1. Cu4SnP10 (R3m): MACE-MPA-0 (machine-learned potential) volume per atom 18 Å3/atom
2. Ca₂ZrTiO₄S₂ (I4mm): PBE (remark: doubtful) me* 0.91 m_e